Computed values

[r2SCAN] monoclinic AlB2InP4 (Pm, no. 6): mean distance from the In site to its 4 nearest neighbours = 2.427 Å